First-principles data

According to DFT-r2SCAN, VCr₂Cu (Cmme) has a maximum local magnetic moment of 2.38 μB, a magnetic polarization J of 0.00 T, a Fermi-level spin polarization magnitude of 0.00 % and an energetic preference for ferromagnetism over the lowest-lying alternative ordering of -137 meV per magnetic atom.
According to DFT-r2SCAN, RuNb₂O₅ (C2/m) (remark: the magnetic order is undecided) has a maximum local magnetic moment of 0.05 μB, a magnetic polarization J of 0.00 T, a Fermi-level spin polarization magnitude of 0.00 % and an energetic preference for ferromagnetism over the lowest-lying alternative ordering of 0.0 meV per magnetic atom.
At the DFT-r2SCAN level, NbMnAuSnSi (Pmc21) shows a maximum local magnetic moment of 3.03 μB, a magnetic polarization J of 0.30 T, a Fermi-level spin polarization magnitude of 9 % and an energetic preference for ferromagnetism over the lowest-lying alternative ordering of 8 meV per magnetic atom.
According to DFT-r2SCAN, CoPdZrO₆ (P312) has a maximum local magnetic moment of 0.75 μB, a magnetic polarization J of 0.00 T and an energetic preference for ferromagnetism over the lowest-lying alternative ordering of -9 meV per magnetic atom.
According to DFT-HSE06, MnAl₂O₅ (C2/c) (remark: the magnetic order is undecided) has a maximum local magnetic moment of 2.58 μB and a magnetic polarization J of 0.00 T.
According to r2SCAN+rVV10, Cu2Sn2O5 (P-1) (remark: the magnetic order is undecided) has a maximum local magnetic moment of 0.19 μB, a magnetic polarization J of 0.03 T, a Fermi-level spin polarization magnitude of 78 % and an energetic preference for ferromagnetism over the lowest-lying alternative ordering of 0.0 meV per magnetic atom.
At the DFT-r2SCAN level, CuV₁₂O₃₀ (C2/m) (remark: the magnetic order is undecided) shows a maximum local magnetic moment of 0.09 μB, a magnetic polarization J of 0.02 T, a Fermi-level spin polarization magnitude of 97 % and an energetic preference for ferromagnetism over the lowest-lying alternative ordering of 4 meV per magnetic atom.
At the DFT-r2SCAN level, SrN (C2/m) shows a maximum local magnetic moment of 0.25 μB, a magnetic polarization J of 0.00 T and an energetic preference for ferromagnetism over the lowest-lying alternative ordering of -63 meV per magnetic atom.
According to DFT-r2SCAN, Ti7Mn8Sn5 (Cmcm) has a maximum local magnetic moment of 3.81 μB, a magnetic polarization J of 0.07 T, a Fermi-level spin polarization magnitude of 11 % and an energetic preference for ferromagnetism over the lowest-lying alternative ordering of -28 meV per magnetic atom.
At the r2SCAN+U level, SrLa₂MnO₆ (P2₁) shows a maximum local magnetic moment of 2.57 μB, a magnetic polarization J of 0.00 T and an energetic preference for ferromagnetism over the lowest-lying alternative ordering of -0.9 meV per magnetic atom.
At the r2SCAN+U level, BaNi₂Cl₆ (P3̄1m) (remark: the magnetic order is undecided) shows a maximum local magnetic moment of 1.69 μB, a magnetic polarization J of 0.20 T and an energetic preference for ferromagnetism over the lowest-lying alternative ordering of 0.0 meV per magnetic atom.
At the r2SCAN+U level, SrGdMnRhO6 (Pc) (remark: the magnetic order is undecided) shows a maximum local magnetic moment of 6.86 μB, a magnetic polarization J of 1.01 T and an energetic preference for ferromagnetism over the lowest-lying alternative ordering of 0.0 meV per magnetic atom.